Computed values

formula, case, method, remark, energy relative to the polar Pca21 phase [meV per formula unit]
"non-polar orthorhombic (Pbcn) HfO2 with Al on 6.25% of the cation sites and compensating vacancies on 1.56% of the O sites, with the dopants filling adjacent cation planes in turn, normal to the polar phase's c axis", "variable-cell relaxation to zero stress, Hf30Al2O63 supercell", DFT (PBEsol), not checked against measurements, 53.0
monoclinic (P21/c) HfO2 with In on 3.12% of the cation sites and Nb on 3.12% of the cation sites, "stress-free, one quasi-random Hf30InNbO64 cell", DFT (PBEsol), not checked against measurements, -57.4
"ZrO2 in the tetragonal P42/nmc structure with Sr replacing 6.25% of the cations, charge-balanced by vacancies on 3.12% of the O sites", "unstressed, disorder represented by a single Zr30Sr2O62 quasirandom cell", r2SCAN+rVV10, this method missed its lab check, -13.6
monoclinic (P21/c) ZrO2 with Y on 3.12% of the cation sites and Ta on 3.12% of the cation sites, "stress-free, one quasi-random Zr30YTaO64 cell", HSE06 on r2SCAN+rVV10 geometries, not checked against measurements, -58.6
non-polar orthorhombic (Pbcn) HfO2 with V on 3.12% of the cation sites and N on 1.56% of the anion sites, "stress-free, one quasi-random Hf31VO63N cell", DFT-LDA, not checked against measurements, 107.7
"HfO2 in the tetragonal P42/nmc structure with Er replacing 18.8% of the cations, charge-balanced by vacancies on 4.69% of the O sites", "unstressed, disorder represented by a single Hf26Er6O61 quasirandom cell", DFT (PBEsol), "the same calculation in r2SCAN+rVV10 missed its lab check; the polar phase is strongly distorted; the tetragonal cell is distorted, and is tetragonal only on average; nearer to cubic than to tetragonal", -45.3
tetragonal (P42/nmc) ZrO2 with In on 6.25% of the cation sites and Nb on 6.25% of the cation sites, "stress-free, one quasi-random Zr28In2Nb2O64 cell", r2SCAN+rVV10, this method missed its lab check, 27.4
monoclinic P21/c Hf0.5Zr0.5O2 doped with 6.25% C on the cation sites, "unstressed, disorder represented by a single Hf15Zr15C2O64 quasirandom cell", DFT (PBEsol), not checked against measurements, -58.3
"baddeleyite-type (P21/c) Hf0.5Zr0.5O2 with Al substituting 6.25% of the cations, dopant-compensating vacancies on 1.56% of the O sites and additional uncompensated vacancies on 3.12% of the O sites", "unstressed, disorder represented by a single Hf15Zr15Al2O61 quasirandom cell", DFT (PBEsol), not checked against measurements, -24.2
antipolar orthorhombic (Pbca) ZrO2 with B on 6.25% of the cation sites and compensating vacancies on 1.56% of the O sites, "stress-free, one quasi-random Zr30B2O63 cell", DFT (r2SCAN), not checked against measurements, -4.1
"(Al, Ge)-codoped Pbcn HfO2 with 12.5% Al and 6.25% Ge on the cation sublattice and 3.12% compensating vacancies on the O sublattice", "unstressed, disorder represented by a single Hf26Al4Ge2O62 quasirandom cell", DFT (PBEsol), not checked against measurements; the polar phase is strongly distorted, 6.1
Ge-substituted Hf0.25Zr0.75O2 with the tetragonal P42/nmc structure and an Ge cation fraction of 6.25%, "unstressed, disorder represented by a single Zr23Hf7Ge2O64 quasirandom cell", HSE06 on r2SCAN+rVV10 geometries, the same calculation in r2SCAN+rVV10 missed its lab check, -5.7
"ZrO2 in the tetragonal P42/nmc structure with Pb replacing 9.38% of the cations, charge-balanced by vacancies on 4.69% of the O sites", "unstressed, disorder represented by a single Zr29Pb3O61 quasirandom cell", DFT-LDA, "the same calculation in r2SCAN+rVV10 missed its lab check; the tetragonal cell is distorted, and is tetragonal only on average", -42.8
"ZrO2 in the tetragonal P42/nmc structure with Sb replacing 6.25% of the cations, charge-balanced by vacancies on 1.56% of the O sites", "unstressed, disorder represented by a single Zr30Sb2O63 quasirandom cell", DFT-LDA, the same calculation in r2SCAN+rVV10 missed its lab check, -9.6
Ge-substituted Hf0.5Zr0.5O2 with the tetragonal P42/nmc structure and an Ge cation fraction of 3.12%, "unstressed, disorder represented by a single Zr16Hf15GeO64 quasirandom cell", DFT-LDA, the same calculation in r2SCAN+rVV10 missed its lab check, 8.9
monoclinic P21/c Hf0.5Zr0.5O2 doped with 6.25% Ti on the cation sites, "unstressed, disorder represented by a single Hf15Zr15Ti2O64 quasirandom cell", DFT-LDA, not checked against measurements, -48.1
"monoclinic HfO2, space group P21/c, with Al on 6.25% and Ta on 6.25% of cation sites", "unstressed, disorder represented by a single Hf28Al2Ta2O64 quasirandom cell", DFT (r2SCAN), not checked against measurements, -62.5
"monoclinic Hf0.5Zr0.5O2, space group P21/c, with Al on 6.25% and Ta on 6.25% of cation sites", "unstressed, disorder represented by a single Hf14Zr14Al2Ta2O64 quasirandom cell", DFT-LDA, not checked against measurements, -44.3
"ZrO2 in the tetragonal P42/nmc structure with Ca replacing 9.38% of the cations, charge-balanced by vacancies on 4.69% of the O sites", "unstressed, disorder represented by a single Zr29Ca3O61 quasirandom cell", DFT-LDA, the same calculation in r2SCAN+rVV10 missed its lab check; the polar phase is strongly distorted, -70.3
non-polar orthorhombic (Pbcn) HfO2 with In on 12.5% of the cation sites and compensating vacancies on 3.12% of the O sites, "stress-free, one quasi-random Hf28In4O62 cell", r2SCAN+rVV10, not checked against measurements, 77.0
monoclinic (P21/c) ZrO2 with Te on 6.25% of the cation sites, "stress-free, one quasi-random Zr30Te2O64 cell", DFT (r2SCAN), not checked against measurements, -51.9
"orthorhombic antipolar ZrO2 (space group No. 61, Pbca) containing silicon on 6.25% of its cation sites", "unstressed, disorder represented by a single Zr30Si2O64 quasirandom cell", r2SCAN+rVV10, not checked against measurements, 22.6
monoclinic (P21/c) ZrO2 with La on 12.5% of the cation sites and compensating vacancies on 3.12% of the O sites, "stress-free, one quasi-random Zr28La4O62 cell", r2SCAN+rVV10, not checked against measurements; the polar phase is strongly distorted, 7.0
"orthorhombic antipolar HfO2 (space group No. 61, Pbca) containing tellurium on 6.25% of its cation sites", "unstressed, disorder represented by a single Hf30Te2O64 quasirandom cell", DFT (PBEsol), not checked against measurements, -8.0
antipolar orthorhombic (Pbca) ZrO2 co-doped with 3.12 cat.% Sc and 3.12 cat.% Nb, "unstressed, disorder represented by a single Zr30ScNbO64 quasirandom cell", DFT-LDA, not checked against measurements, -13.2
antipolar o-HfO2 (Pbca) containing 6.25% La and 6.25% Y on a cation basis plus compensating V_O on 3.12% of the O sublattice, "unstressed, disorder represented by a single Hf28La2Y2O62 quasirandom cell", HSE06 on r2SCAN+rVV10 geometries, not checked against measurements, -1.1
"antipolar orthorhombic (Pbca) ZrO2 with Ce on 6.25% of the cation sites, with the dopants filling adjacent cation planes in turn, normal to the polar phase's b axis", "stress-free, Zr30Ce2O64 cell", DFT (r2SCAN), not checked against measurements, -7.1
tetragonal (P42/nmc) HfO2 with La on 6.25% of the cation sites and Mo on 3.12% of the cation sites, "stress-free, one quasi-random Hf29La2MoO64 cell", DFT (r2SCAN), "the same calculation in r2SCAN+rVV10 missed its lab check; the tetragonal cell is distorted, and is tetragonal only on average", 28.7
tetragonal (P42/nmc) Hf0.5Zr0.5O2 with Si on 6.25% of the cation sites and uncompensated vacancies on 3.12% of the O sites, "stress-free, one quasi-random Hf15Zr15Si2O62 cell", HSE06 on r2SCAN+rVV10 geometries, "the same calculation in r2SCAN+rVV10 missed its lab check; the polar phase is strongly distorted; the tetragonal cell is distorted, and is tetragonal only on average", -5.4
"monoclinic ZrO2, space group P21/c, with La on 3.12% and Ta on 3.12% of cation sites", "unstressed, disorder represented by a single Zr30LaTaO64 quasirandom cell", HSE06 on r2SCAN+rVV10 geometries, not checked against measurements, -51.3
antipolar orthorhombic (Pbca) HfO2 with Al on 6.25% of the cation sites and F on 3.12% of the anion sites, "stress-free, one quasi-random Hf30Al2O62F2 cell", DFT-LDA, not checked against measurements, -5.2
P21/c monoclinic phase of Hf0.5Zr0.5O2 with Lu dopants at 6.25% of cation sites and charge-neutralizing O vacancies at 1.56% of sites, "unstressed, disorder represented by a single Hf15Zr15Lu2O63 quasirandom cell", DFT (PBEsol), not checked against measurements, -49.4